r2SCAN gives a Ga atom (bonded to 5 O; 3.45 Å from the defect) at an O vacancy with one H 3.7 Å away (charge +1; as H on metal; the missing O was bonded to 3 In and 2 Zn; the metals nearest to the vacant site are Zn at 2.2 Å, In at 2.2 Å, In at 2.3 Å, In at 2.5 Å and Zn at 2.5 Å) in amorphous In-Ga-Zn oxide (In:Ga:Zn = 2:1:3) (remark: not checked against measurements; a learned potential made the glass; without the cell's charged background, about 0.2 eV higher per unit of positive charge; with the core hole its sign may differ) an initial-state chemical shift of the Ga 1s binding energy from its mean in the defect-free film of -0.25 eV and a ΔEB(Ga 1s, initial state) with respect to the same site in the defect-free cell of -0.05 eV.
HSE06 predicts that defect complex of an oxygen vacancy and an added selenium atom near the a-Al₂O₃/a-InGaZnO₄ heterointerface (distance from interface 1 into the amorphous InGaZnO₄: 0.2 Å) (remark: one site in one model; the glass itself may hold the carrier; its depth differs with its charge; this method missed its lab check) has a (+2/0) charge transition level above the a-InGaZnO₄ VBM of 2.32 eV.
r2SCAN+rVV10//rev-vdW-DF2 predicts that SiHCl₃* dissociation to SiHCl₂* + Cl* on the (112) face of Si-terminated tetragonal WSi₂ carrying 9.6 CO per nm² (1.24 nm² surface supercell) (remark: the same calculation in rev-vdW-DF2 missed its lab check on clean surfaces' barriers; the layer has a lower arrangement that the search missed; the surface itself rearranges; counts from the reactant's rearranged layer; the top may be too high, as its layer is in a higher form than the reactant's; the search may have missed a lower arrangement of the layer; may include a further rebuilding of the surface; the layer is metastable; it binds differently on the clean surface) has a change in transition-state energy from the clean surface, with both energies relative to the gas of 0.60 eV.
r2SCAN + T-matrix and Boltzmann transport gives Pb on Si's site in β-Si3N4 (P63/m) (neutral, averaged over directions) (remark: this method missed its lab check; this method makes the pure crystal's conductivity far too high) a κph (T = 300 K, n_def = 1 × 10¹⁷ cm⁻³) of 203 W/m-K, a κph (T = 300 K, n_def = 1 × 10¹⁸ cm⁻³) of 188 W/m-K, a κL at 300 K with 1 × 10¹⁹ defects/cm³ of 135 W/m-K and a 300 K lattice thermal conductivity at a defect density of 1E20 cm-3 of 53.0 W/m-K.
HSE06 on r2SCAN geometries predicts that an O atom (bonded to 3 Ga; to 2 Ga without the defect; 3.47 Å from the defect) at an O vacancy (charge 0; the missing O was bonded to 3 Ga; nearest metals Ga at 1.4 Å, Ga at 1.7 Å, Ga at 2.0 Å, Ga at 3.3 Å and Ga at 3.7 Å) in a-In–Ga–Zn–O with cation ratio In:Ga:Zn = 1:4:1 (remark: such values missed their lab check; a learned potential made the glass; includes a lasting rearrangement of the glass) has a ¹⁷O quadrupolar coupling constant C_Q of 5.67 MHz.
r2SCAN+rVV10 gives the ligand transfer F* + AlCl3 → Cl* + AlFCl2, which hands Cl to a top In atom (originally bonded to 3 O and 3 F) on fluorine-terminated bixbyite-type In₂O₃(111) with a F surface density of 3.4 nm⁻² (surface unit cell of 1.78 nm²) a length of the Cl–In bond formed in the reaction, in the product geometry of 2.62 Å.
r2SCAN+rVV10//rev-vdW-DF2 gives the reaction ZrCp2Cl2* → ZrCp2Cl* + Cl* on Si-terminated ZrSi2(021) (axes c < a < b) (remark: this method puts whole depositions too far uphill) a ΔE_rxn (species adsorbed separately) of -0.43 eV.
r2SCAN+rVV10 predicts that the reaction C2H5* → H* + C2H4(g) (β-hydride elimination; the group's β H atom goes to a surface As atom that is bonded to its site) at two atoms of one trimer (As-C2H5 and bare As) on otherwise clean InAs(111)B-2×2 (surface cell area 1.92 nm²) (remark: other bonds change too; the saddle covers only part of the step; the surface rearranged as it relaxed) has a zero-point correction to the activation barrier, from the start of the path of -0.23 eV.
r2SCAN predicts that the Mg_B–V_N complex in BN (boron nitride) (F4̄3m, no. 216) (charge +2, atom: B with 3 N at 1.46 Å, 1.9 Å from the defect) has a ground-state partial charge on boron from Bader analysis of 2.13 e and a change in B Bader charge relative to the perfect crystal of -0.06 e.
r2SCAN with a full core hole predicts that an O atom (neighbours Zn at 2.04 Å (which has 4 O), Ga at 2.07 Å (5 O), In at 2.17 Å (5 O), In at 2.24 Å (6 O)) in a-In–Ga–Zn–O with cation ratio In:Ga:Zn = 1:3:6 (quenched, defect-free, sample ID 6, 1 eV broadening applied, energy calibrant: measured ZnO peak) (remark: not checked against measurements; a learned potential made the glass) has an O K-edge XAS peak cross-section (1st of 3 peaks) of 0.95 Mb, a σ_peak (O K-edge, 2nd of 3 peaks) of 1.09 Mb and an O K-edge XANES peak cross-section (peak 3 of 3) of 0.38 Mb.
r2SCAN+rVV10 predicts that AlN (wurtzite), Mg content 16.7% and Ge content 16.7% of cation sites (cell and ions relaxed to zero stress, single Al₃₂Mg₈Ge₈N₄₈ SQS cell) (remark: the same calculation in HSE06 missed its lab check) has a theoretical band gap Eg (counting any defect levels) of 2.66 eV.
RPBE-D3//r2SCAN+rVV10 gives InMe3 adsorbed on hydroxylated monoclinic ZrO2(001), with 7.5 bridging OH per nm² (molecular adsorption, coverage 0.93 nm⁻²) (remark: not checked against measurements) an adsorbate binding energy Eb (more negative = stronger binding) of -0.88 eV.
r2SCAN+rVV10//rev-vdW-DF2 predicts that the reaction Rh(EtCp)(chd)* → Rh(chd)* + (EtCp)* on Rh(211) precovered with 7.9 O per nm² (1.78 nm² cell, chd: 1,3-cyclohexadiene) (remark: the same calculation in rev-vdW-DF2 missed its lab check on clean surfaces' barriers; the layer rearranges into a higher form than its reference, and a lower one may exist; an adsorbate's ring lies on the surface, and has nearly left its metal; a lower path may have been missed; the slab's lower magnetic state isn't used) has an activation energy from the adsorbed reactant of 0.47 eV.
B3LYP-D4/C-PCM gives the SiH(OH)₂-GeH₃ SiGe cluster at the second transition state of aqueous H₂SO₅ oxidation of its Si-Ge bond (3 further explicit waters, etchant at 1 mol/L, its parts already together, multistep oxidation; at this point: H transfer) a length of the Si–Ge bond to the leaving group of 2.401 Å and an imaginary frequency magnitude of 444 cm^-1.
r2SCAN predicts that dissolved Be in TiC (Fm-3m) (rich limits set by the pure elements or spontaneous vacancies, ignoring other compounds) (remark: this method missed its lab check) has an activation energy for C-vacancy-mediated diffusion at equilibrium under Ti-rich conditions, referenced to the most stable site of 1.97 eV and an equilibrium activation energy for diffusion by the C vacancy mechanism, relative to its most stable site (C-rich limit) of 3.48 eV.
r2SCAN+rVV10 predicts that MeOH adsorbed on 4H-SiC(000-1), with one H on each top C atom (molecular adsorption, coverage 1.02 nm⁻²) (remark: not checked against measurements) has an adsorbate binding energy Eb (more negative = stronger binding) of -0.25 eV.
r2SCAN predicts that a Ga atom (neighbours O at 1.79, 1.83 and 1.89 Å; H at 1.66 Å; nearest metal Zn at 3.05 Å; 1.66 Å from the defect) at an O vacancy holding one H (charge 0; as H on metal; the missing O was bonded to 3 Ga; nearest metals Ga at 1.7 Å, Ga at 2.0 Å, Ga at 2.0 Å, Zn at 3.5 Å and Ga at 3.5 Å) in gallium zinc oxide (amorphous, 2 Ga per 1 Zn) (remark: not checked against measurements; a learned potential made the glass; this method's Ga and In couplings were 30 to 70% too small in two measured radicals; the isotropic part lacks core polarization; this form is never the stable one in HSE06) has an isotropic component of the ⁶⁹Ga hyperfine coupling tensor of 541 MHz, a gallium-69 principal hyperfine value of least magnitude of 505 MHz, a ⁶⁹Ga hyperfine tensor eigenvalue of second-largest magnitude of 509 MHz and a principal value of A(⁶⁹Ga) with the largest magnitude of 609 MHz.
binary-encounter-Bethe (BEB) theory on G0W0 levels//ωB97X-D3(BJ) gives gaseous B(OMe) (name: methoxoboron) (remark: not checked against measurements) a kiz (Maxwellian, Te = 2 eV) of 2.1e-16 m³/s, a kiz (Maxwellian, Te = 3 eV) of 1.5e-15 m³/s, a kiz (Maxwellian, Te = 5 eV) of 8.7e-15 m³/s and a kiz (Maxwellian, Te = 10 eV) of 4.3e-14 m³/s.
r2SCAN ΔSCF on r2SCAN+rVV10 geometries predicts that a C atom (in C2H5Zn; bonded to 2 H, C and Zn) of the adsorbed product of the step Ge-H* + ZnEt2 → Ge-ZnEt* + C2H6 on Ge(100)-(2×1) with two H atoms per dimer, one at each end (adsorbate coverage of 0.78 per nm²) (remark: its lab check passed, but had no case like this; the product may have lower forms) has a C 1s core ionization energy (relative to the vacuum level of the surface with no adsorbate, calibrated using one experimental peak) of 288.39 eV.
r2SCAN gives the Cl_Se–In_Zn complex in ZnSe (zinc(II) selenide) (energetically preferred configuration in each charge state) (remark: not checked against measurements) a relaxation volume ΔV_rel of the 0 charge state of 11.9 Å³, a (dE_f/dε_∥)_min over orientations, (001) biaxial strain, tension positive, q = 0 of -79 meV/%, a maximum dE_f/dε over defect orientations for biaxial tensile strain in the (001) plane, charge state 0 of 37 meV/%, a minimum ∂E_form/∂ε over orientations, uniaxial tension along [110] with lateral relaxation, charge state 0 of -43 meV/% and a maximum ∂E_form/∂ε over orientations, uniaxial tension along [110] with lateral relaxation, charge state 0 of 56 meV/%.
PBE0-D3(BJ) on r2SCAN+rVV10 geometries predicts that the reaction Si-O + H2S → Si-SH + H-O of one molecule with one Si-O bond in Si₂₇C₁₈O₄₅H₅₄ model of porous organosilicate glass (SiCOH) with two methyls for every three silicon atoms (lowest value found among bonds of this type) (remark: barely checked against measurements; the glass is a bond-switching model; probably about 0.2 eV too low, to judge by coupled cluster on molecules) has a reaction barrier measured from the free molecule and the empty glass of 1.40 eV.
r2SCAN+rVV10 gives anatase-type TiO₂ doped with 1 Ti-site Sb and 1 O-site N per 16 formula units (lowest-energy ordering sampled, stress-free Pm structure) (remark: not checked against measurements) a theoretical band gap Eg of 2.07 eV.
binary-encounter-Bethe (BEB) theory on G0W0 levels//ωB97X-D3(BJ) gives gaseous SnMe3(OSiMe3) (name: trimethyl(trimethylsiloxo)tin) (remark: not checked against measurements) a total electron ionization cross section at 70 eV of 28.6 Å², a total electron ionization cross section at 100 eV of 27.5 Å², a total electron ionization cross section at 200 eV of 21.3 Å², a total electron ionization cross section at 500 eV of 12.3 Å² and a total electron ionization cross section at 1000 eV of 7.39 Å².
PBEsol on HSE06 geometries gives the Mg_Al–N_O complex in θ-aluminium oxide (charge: +1 e, spin: 1/2, sites: O (CN = 3, mean d(O–Al) = 1.83 Å) and Al (CN = 6, mean d(Al–O) = 1.93 Å), approx. symmetry: C1) a N↑ − N↓ summed over all Al atoms of 0.01 electrons, a N↑ − N↓ summed over all Mg atoms of 0.01 electrons, a N↑ − N↓ summed over all N atoms of 0.65 electrons and a N↑ − N↓ summed over all O atoms of 0.33 electrons.